Simulation summary

Zn vacancy near the interface of amorphous Al2O3 on ZnO(11-20), 2.3 Å deep in ZnO, measured from interface 1 by HISS (remark: one site in one model; the defect moves or rebonds away from this site; the same calculation in HSE06 missed its lab check) => transition level above valence band of ZnO (+2/+1) 0.97 eV